- cubic Y₂O₃, complex formed by N at the O position and N at the O position, charge +3, spin 1/2, about C1 symmetry, nucleus: O with 4 Y at 2.27 to 2.33 Å, 2.96 Å from the atom with the most spin: DFT-HSE06 ¹⁷O principal hyperfine coupling constant (smallest in magnitude) -0.72 MHz, ¹⁷O principal hyperfine coupling constant (middle by magnitude) -0.75 MHz, ¹⁷O principal hyperfine coupling constant (largest in magnitude) -4.64 MHz, A_iso^core(¹⁷O) 0.88 MHz